r2SCAN+rVV10 predicts that SiH2I2 adsorbed on Si0.5Ge0.5(100), with OH on each dimer's Si and H on its Ge, on alternate sides of the row (coverage 0.82 per nm², reacted: split into SiH2I (on Ge) and I (on Si), 1 I-Si bond opened) (remark: not checked against measurements; one random arrangement of the alloy; other products may be lower) has an energy of reactive adsorption from the gas phase, negative for exothermic adsorption of -0.73 eV.
rev-vdW-DF2//r2SCAN+rVV10 predicts that F2 adsorption on clean Ia-3 In2O3(111) (coverage 0.56 per nm², reacted: split into 2 × F (on In), 1 F-F bond opened) (remark: not checked against measurements; other products may be lower) has an energy of reactive adsorption from the gas phase, negative for exothermic adsorption of -3.61 eV.
RPBE-D3//r2SCAN+rVV10 gives acetylacetone (enol) adsorbed on AlN(10-10), with one NH2 on each top Al and one H on each top N (coverage 1.08 per nm², reacted: split into C5H7O2 (unbound) and H (on N), 1 O-H bond opened) (remark: not checked against measurements; other products may be lower) an energy of reactive adsorption from the gas phase, negative for exothermic adsorption of -1.22 eV.
RPBE-D3//r2SCAN+rVV10 gives CF2 adsorbed on 4H-SiC(000-1), with one H on each top C atom (coverage 1.02 per nm², reacted: CHF2 (with H from the surface, on C)) (remark: not checked against measurements; other products may be lower) an energy of reactive adsorption from the gas phase, negative for exothermic adsorption of -2.46 eV.